Formula	Space group	Case	experimental value	Theory	Remark	Result
MoNiB2	-	(001) film, about 13 Å thick (on the ordered crystal's own axes), with Ir for the outermost Ni	-	r²SCAN	-	electronic density of states near the Fermi level (within about 0.2 eV) 0.358 states/eV per atom
In2Al3P2As3	C2	neutral As-on-Al antisite (site 2 of 2), 30-atom cell, from the pure elements	-	r²SCAN+D4	-	formation enthalpy 2.8 eV
thortveitite-type Sc2Ge2O7	-	Co(Ge) defect, 1 out of 8	-	r²SCAN+rVV10	-	total spin magnetic moment of the cell 5 μ_B; largest local magnetic moment (spin contribution) 3.092 μ_B
V	Fd-3m, No. 227	(1 1 1) slab, thickness t = 9.9 Å	V (bcc, Im-3m): mean surface energy = 2.5 J/m²	AM05	doubtful: it includes the strain energy of another functional's geometry	surface energy γ 3.2 J m-2
Sr2RuH6	Fm-3m, No. 225	-	-	WC	-	VRH shear modulus G 35.26 GPa; Young's modulus (Voigt–Reuss–Hill average) 86.75 GPa; single-crystal elastic constant C11 111.9 GPa; single-crystal elastic constant C12 24.42 GPa; single-crystal elastic constant C44 30.52 GPa; ν_VRH 0.230
CaTiF6	Fm-3m, No. 225	(0 0 1) slab, thickness t = 4.1 Å	-	r²SCAN+D3(BJ)	-	valence band maximum below the vacuum level 9.4 eV
C14 TiCr2	P63/mmc	Pd substituting for Cr (6-fold site), 1 in 24	-	r²SCAN	-	unit cell dimension a 4.812 Å; length of lattice vector c 7.988 Å; mean dopant–neighbour distance over the 6 closest atoms 2.507 Å; relative variation of the volume per atom 0.830 %
Ca5Ga	P4/mmm	(110) surface, 5.3 Å film	-	GGA-PBEsol	-	work function 2.8 eV
TaW2Mo	P4mm, No. 99	neutral V(Mo) defect, 32-atom supercell, elemental reference states	-	r²SCAN+D3(BJ)-ATM	-	formation enthalpy 4.2 eV
ScNi	-	(110) film, about 9 Å thick, with Pd for the outermost Ni	-	HSE	-	electronic density of states near the Fermi level (within about 0.2 eV) 0.486 states/eV per atom
Cd5SSeTe3	Cm	(010) surface, 6.7 Å film	-	TM	doubtful: it includes the strain energy of another functional's geometry	surface energy γ 0.3 J m-2
Ba4PdAu	C2/c, No. 15	-	-	optB88-vdW	doubtful: it includes the strain energy of another functional's geometry	formation energy from the elements -0.4 eV per atom
Sc2Au4ZnGa	R-3m, No. 166	(11-20) slab, thickness t = 9.2 Å	-	r²SCAN	-	electronic density of states near the Fermi level (within about 0.2 eV) 0.598 states/eV per atom
Cd4SiSe6	Cc, No. 9	Al(Si) defect, 1 out of 4	undoped Cd4SiSe6 (Cc): band gap = 1.74 eV (single crystal, direct, photocurrent quantum yield spectra)	r²SCAN	-	theoretical widest DOS gap near the Fermi level E_F 1.135 eV; theoretical E_gap (HOMO-LUMO) 0.000 eV
SrZn2AlSi	I4mm, No. 107	neutral V(Sr) defect, 25-atom supercell, elemental reference states	-	HSE	doubtful: it includes the strain energy of another functional's geometry	formation enthalpy 3.2 eV
LaHCl2	P63/mmc, No. 194	neutral V(La) defect, 32-atom supercell, elemental reference states	-	r²SCAN+D3(BJ)	-	formation enthalpy 8.9 eV
ScInAlN3	C2/c	(010) surface, 4.7 Å film	-	GGA-PBEsol	-	theoretical VBM–CBM gap 0.0 eV
In2Ga2PAs3	P-4m2	-	-	HSE	-	theoretical widest DOS gap near the Fermi level E_F 0.955 eV; theoretical E_gap (HOMO-LUMO) 0.955 eV
MnPbTeO6	P312	(11-20) surface, 10.2 Å film	-	LDA+U	not the ground state; doubtful: it includes the strain energy of another functional's geometry	surface energy γ 1.3 J m-2
Rb2PdH4	P42/mnm, No. 136	-	-	WC	doubtful: it includes the strain energy of another functional's geometry	formation energy from the elements -0.3 eV per atom
Pd4Zn2GaSn	P4/mmm, No. 123	neutral Pd(Zn) defect (14-fold site), 32-atom supercell, elemental reference states	-	optPBE-vdW	-	formation enthalpy -0.5 eV
TiPdNi4	F-43m, No. 216	neutral V(Ti) defect, calculated in a cell of 24 atoms	-	HSE	-	electronic density of states near the Fermi level (within about 0.4 eV) 0.671 states/eV per atom
Ru3CoNi2	Cm, No. 8	-	-	TM	-	electronic density of states near the Fermi level (within about 0.2 eV) 1.051 states/eV per atom
Hf2TiCrN4	I-4m2	(100) surface, 6.6 Å film	-	HSE	-	net spin moment 0.5 μ_B/atom